| Formula | Symmetry | Case | Functional | Result | experiment |
|---|---|---|---|---|---|
| VMoO5F | Pc | - | r²SCAN+U | V/N 12.8 Å^3/atom | - |
| La2GeS | I41/amd, tetragonal | - | r2SCAN meta-GGA | E_form -1.75 eV atom⁻¹ | - |
| BeB4 | I4/m | - | r2SCAN meta-GGA | ratio of the two largest principal plasma energies (smaller/larger) 0.94; solar absorption efficiency of a flat surface 11 %; visible light transmission (VLT) at 10 nm film thickness 10 %; −ε_1/ε_2 at 350 nm 1.44; reflectance R at λ = 350 nm 77 %; ΔR between polarizations at 350 nm 9 points | - |
| Gd2Hf2O7 | Fd-3m | - | r2SCAN meta-GGA | lowest Γ-point optical vibrational wavenumber 35 cm-1 | - |
| AlSbO4 | P21/c | - | r2SCAN meta-GGA | ρ 5.73 g/cm3; decomposition energy (negative if stable) 10 meV atom⁻¹; atomization energy per atom 5.22 eV atom⁻¹ | - |
| W4SiTe8 | F-43m, cubic | - | r²SCAN+rVV10 | V/N 24.6 Å^3/atom | - |
| Pb4Re6O19 | I23 | - | a learned potential, at 300 K with vibrations, on a structure that the potential relaxed and DFT didn't | volume at 300 K from a machine-learned potential including vibrational effects 13.50 Å^3/atom | - |
| Si17C18 | Cm, monoclinic | - | r2SCAN meta-GGA | lowest Γ-point optical vibrational wavenumber 131 cm-1; highest zone-centre vibrational frequency including the LO shift 982 cm-1 | - |
| LuCuZn2Te3Se | R3m | carriers: electrons | HSE06 hybrid DFT | HSE06 conduction-band effective mass in the light-mass direction 0.36 m₀; largest principal electron effective mass (HSE06) 4.54 m₀; assured electron density-of-states effective mass (HSE06) 1.99 m₀; n-type Fermi surface complexity factor N_v*K* from HSE06 7.4; assured electron complexity factor (HSE06) 7.4; minimum vertical separation between the two lowest conduction bands near the CBM (HSE06) 1.35 eV | - |
| HgAl2SiAs4 | P-42m, tetragonal | - | r²SCAN+rVV10 | E_form -0.26 eV atom⁻¹ | - |
| BeAl2GeN4 | Pmn21 | wavelength: 193, thickness: 2000, diameter: 80, bias: 5, gap: HSE06, bands: semilocal | HSE06, with r²SCAN's spin-orbit correction | theoretical photodiode band gap 5.23 eV | - |
| Be2Al | Fd-3m, cubic | - | r2SCAN meta-GGA | ρ 2.41 g/cm3; decomposition energy (negative if stable) 67 meV atom⁻¹; atomization energy per atom 3.67 eV atom⁻¹; density of states at the Fermi energy 0.28 per eV per atom | - |
| RbTlCdSe3 | Cc, monoclinic | - | HSE06 hybrid DFT | theoretical direct gap E_g^dir 1.63 eV | - |
| LiCu2VSe4 | P-42m, tetragonal | temperature: 300 | Boltzmann equation in PET-MAD, on a structure that the potential relaxed and DFT didn't | average phonon thermal conductivity at 300 K from Boltzmann transport with an ML potential 3.01 W/m·K; lattice contribution to the thermal conductivity at 300 K, maximum over all directions (Boltzmann transport, machine-learnt potential) 4.04 W/m·K; smallest eigenvalue of κ_lat (ML potential, phonon BTE, T = 300 K) 0.95 W/m·K; ratio of largest to smallest principal lattice thermal conductivity at 300 K from the phonon Boltzmann equation with a machine-learnt potential 4.26; mean phonon thermal conductivity κ_ph at 300 K for isotopically pure material (Boltzmann transport, machine-learned force field) 3.05 W/m·K; mean relative phonon linewidth at 300 K (BTE, machine-learning potential) 3.49 % | - |
| rutile HfO2 | P42/mnm | - | r2SCAN meta-GGA | ρ 9.27 g/cm3; decomposition energy (negative if stable) 41 meV atom⁻¹; atomization energy per atom 7.78 eV atom⁻¹ | HfO2 (monoclinic, P21/c): cohesive energy 7.6959 eV per atom (0 K); HfO2 (phase not stated): density 10.2 g/cm³ |
| Li4Hg2P2Se | P-3m1, trigonal | - | r²SCAN+rVV10 | magnetic moment 0.00 μB per atom | - |